{"formula": "[Ru(C2H2O2S)(H2O)4]⁺ in aqueous solution", "case": "octahedral, doublet, ligand bound by 1 carboxyl O and 1 thiol S; ligand, in any protonation state: thioglycolate", "xc": "B3LYP-D4/C-PCM with 12 explicit outer waters", "mean Ru–O_carboxyl distance [Å]": 2.052, "mean bond length from Ru to the ligand's thiol S [Å]": 2.249, "mean ruthenium–oxygen distance for inner-sphere water ligands [Å]": 2.119, "number of H-bonds donated by the solute to the outer waters": 8, "number of HOH···solute hydrogen bonds from the outer waters": 6}